- W<sub>4</sub>Re<sub>3</sub>CN<sub>2</sub> (P3m1): r2SCAN volume 12 Å³/atom
- Os11IrSi12 (P4/mmm): r2SCAN volume 13 Å³/atom